First-principles data

Q: What does hybrid DFT (HSE06) give for BaCdH2O2At2 (Cm)?
A: The mean distance from the Cd site to its 3 nearest neighbours is 2.342 Å.